Calculated properties

- hexagonal BaLaCu4 [No. 191], in the unit cell of BaLaZn4: DFT-PBEsol theoretical band gap 0.00 eV
- SnC [P42/mnm], +1% uniaxial strain along [001]: r2SCAN+D3(BJ)-ATM (remark: without LO-TO splitting) top zone-centre optical mode 695 cm-1
- tetragonal TiCo2Al2 [No. 139]: SCAN+rVV10 (remark: doubtful: it relaxed to a cell whose proportions differ from the given one's by over 8%) net magnetic moment μ 0.79 μB per atom
- In2BP3 [I-4m2], +1.5% uniaxial strain along [001]: PET-OMAD-S (machine-learned potential) average volume per atom 20.1 A^3/atom
- VSnS3Se [P3m1], on the lattice of VPtS3Se: HSE06+D3(BJ) largest atomic spin magnetic moment 1.360 μB
- orthorhombic NbAu [No. 67]: BLYP average volume per atom 18.9 A^3/atom
- hexagonal LaAgO2 [No. 194]: TPSSh theoretical band gap 3.86 eV
- monoclinic NbP2 [No. 12]: DFT (r2SCAN) lattice parameter along the a axis 8.870 Å, b 3.294 Å, unit-cell parameter c 7.558 Å, calculated density 5.326 g cm⁻³, average nearest-neighbor distance 2.462 Å, β angle of the conventional unit cell 119.0 deg; vs observed: density = 5.392 g/cm³ (X-ray)
- tetragonal In2CO [No. 122]: DFT-PBEsol density of states within about 0.2 eV of the Fermi energy 0.122 states/eV per atom, shear modulus (VRH average) 40.28 GPa, isotropic Young's modulus in the Voigt–Reuss–Hill (VRH) scheme 108.1 GPa, second-order elastic constant C11 131.6 GPa, second-order elastic constant C12 102.8 GPa, second-order elastic constant C13 97.70 GPa
- tetragonal LiAlSe2 [No. 122]: DFT (r2SCAN) calculated density 3.435 g cm⁻³, average nearest-neighbor distance 2.436 Å, lattice parameter along the a axis 5.870 Å, unit-cell parameter c 10.77 Å, average Li-site bond length (4 nearest neighbors) 2.557 Å
- orthorhombic Ag2SnSeTe2 [No. 36]: PET-OMat-S (machine-learned potential) bulk modulus B0 38 GPa
- tetragonal CuAgB2S4 [No. 82], biaxial ε∥ = +1.2%, (100) plane: hybrid DFT (HSE06) theoretical band gap 2.94 eV
- cubic ordered Mo0.75W0.25 [No. 225]: DFT (LDA) average volume per atom 15.2 A^3/atom
- rhombohedral LiNbSe3 [No. 161]: DFT-PBEsol maximum zone-centre vibrational frequency of the computational cell 323.0 cm-1
- rhombohedral AlCl3 [No. 148], pressurized to 4.5 GPa: HSE06+D3 theoretical minimum direct energy gap 6.991 eV
- KYS2 [R-3m]: DFT (r2SCAN) static k value 10.9
- Mg3PdAl3Ge2 [P-62m]: DFT-PBEsol frequency of the lowest Γ-point optical mode (negative values denote imaginary frequencies) 112.4 cm-1, phonon resistivity ρph perpendicular to c at T = 300 K 15.78 μΩ·cm, phonon-induced electrical resistivity in the c direction at 300 K 9.707 μΩ·cm, λe-ph 0.231, mean free path of electrons at 300 K 18.04 nm
- tetragonal TiPtHg [No. 129], in the unit cell of TiPtAu: DFT (r2SCAN) average nearest-neighbor distance 2.659 Å, average Hg-site bond length (14 nearest neighbors) 3.024 Å
- tetragonal LaRh2GaGe [No. 107]: PET-OMAD-S (machine-learned potential) frequency of the lowest Γ-point optical mode (negative values denote imaginary frequencies) 100.2 cm-1
- In3GaAsN2Sb [Cm]: DFT-PBEsol (remark: doubtful: the cell and its end members may not have kept one structure) mixing energy relative to In3GaAs3Sb and In3GaN3Sb in the Cm structure -9.939 meV per atom
- rhombohedral SbInSe3 [No. 161]: DFT-PBEsol calculated density 5.720 g cm⁻³, average nearest-neighbor distance 2.705 Å, lattice parameter along the a axis 7.120 Å, unit-cell parameter c 18.79 Å, average Se-site bond length (3 nearest neighbors) 2.766 Å; vs observed: SbInSe3 (α, orthorhombic): density = 6.16 g/cm³
- LaY2Cd [P4/mmm]: DFT-PBEsol second-order elastic constant C13 34.93 GPa, second-order elastic constant C33 39.89 GPa, second-order elastic constant C44 40.04 GPa, directionally averaged bare plasma frequency 3.504 eV, free-carrier plasma energy in the ab plane 3.702 eV, Drude plasma frequency for light polarized along c 3.071 eV
- orthorhombic Al3B2As5 [No. 44], +3% biaxial strain parallel to (100), zero out-of-plane strain: hybrid DFT (HSE06) theoretical minimum direct energy gap 1.503 eV, ΔE vs. the undeformed cell 25.04 meV per atom, mean biaxial stress (tension positive) 6.642 GPa
- tetragonal MnCd3Se4 [No. 111]: HLE17 net magnetic moment μ 0.00 μB per atom